monoclinic hafnium(IV) oxide [P2₁/c, #14], pair made of a N dopant on an O site and an Y dopant on a Hf site by PBE0 (remark: the host may rearrange around N_O–Y_Hf(+1)) => metastable ε(+1/0) − Ev 2.46 eV